Computed values

## Zr₃Pd₁₂Al (P4/mmm)
r2SCAN results
mean Bader basin volume (Zr): 12.4 Å³
mean Bader basin volume (Pd): 17.0 Å³
mean Bader basin volume (Al): 8.2 Å³

## ScHf₂Co₃ (P-3m1)
r2SCAN results
mean Bader basin volume (Sc): 10.3 Å³
mean Bader basin volume (Hf): 14.4 Å³
mean Bader basin volume (Co): 18.4 Å³

## Ta₄SnB₃ (P6₃/mmc)
r2SCAN results
mean Bader basin volume (Ta): 13.3 Å³
mean Bader basin volume (Sn): 23.4 Å³
mean Bader basin volume (B): 12.1 Å³

## MgSn₂Te₃ (Fddd)
r2SCAN+rVV10 results
mean Bader basin volume (Mg): 7.2 Å³
mean Bader basin volume (Sn): 25.4 Å³
mean Bader basin volume (Te): 40.8 Å³